r²SCAN gives Co₃Ir₂Pt₂ [C2/m] an elastic constant C44 of 161 GPa, an elastic constant C55 of 97.5 GPa, an elastic constant C66 of 151 GPa, an elastic constant C15 of -46.6 GPa, an elastic constant C25 of -6.6 GPa and an elastic constant C35 of 18.4 GPa.

r²SCAN predicts that Pb₂YSbO₆ [C2/m] has a b-axis hole effective mass of 0.96 m_e, a mh at 12° to [100] of 1.4 m_e and a hole effective mass at 12 degrees from the direction perpendicular to the ab plane of 3.2 m_e.